Ag5AuY6(001) (P2/m), d_slab = 15.2 Å by HSE06 (remark: doubtful: it includes the strain energy of another functional's geometry) → surface energy σ 1.08 J/m^2
NbNiGe (I4/mmm), (001) surface, 12.9 Å film by PBEsol → surface energy σ 2.18 J/m^2
YScPd2Ga2 (P-3m1), (11-20) surface, 4.4 Å film by PBEsol → surface energy σ 1.58 J/m^2
Y2N (R-3m), (11-20) surface, 8.7 Å film by MS0 (remark: doubtful: it includes the strain energy of another functional's geometry) → surface energy σ 1.34 J/m^2
zinc-blende boron monophosphide(110) (F-43m), d_slab = 19.2 Å by r2SCAN → surface energy σ 2.10 J/m^2
Au2GaMg(10-10) (P63/mmc), d_slab = 3.8 Å by LDA (remark: doubtful: it includes the strain energy of another functional's geometry) → surface energy σ 1.65 J/m^2
CuTaZn2(110) (P4/mmm), d_slab = 3.9 Å by MS1 (remark: doubtful: it includes the strain energy of another functional's geometry) → surface energy σ 1.76 J/m^2
AsSc5Se5(100) (C2/m), d_slab = 17.1 Å by r2SCAN+D3(BJ)-ATM+SOC (remark: doubtful: it includes the strain energy of another functional's geometry) → surface energy σ 1.47 J/m^2